Simulation summary

PBEsol gives Ru diffusion in the Cu bulk (remark: the same calculation in r2SCAN missed its lab check) a vacancy-mediated migration barrier of substitutional Ru on Cu sites, as an Ru–vacancy pair of 1.33 eV.